Calculated properties

## Si(100)-(2×1), with one H on each dimer atom, reaction Si-H* + Hacac → Si-acac* + H2 (Hacac = acetylacetone (enol)), 1.18 nm² cell, gas at 10 Pa
transition-state theory on rev-vdW-DF2//r²SCAN+rVV10 results
remark: this method missed its lab check on sticking probabilities; a higher saddle may lie on the way
log10 of the net rate per site in s⁻¹, ignoring competing reactions (150 °C): -10.9
log10 of the net rate per site in s⁻¹, ignoring competing reactions (250 °C): -8.9
log10 of the net rate per site in s⁻¹, ignoring competing reactions (350 °C): -7.6
log10 of the net rate per site in s⁻¹, ignoring competing reactions (450 °C): -6.5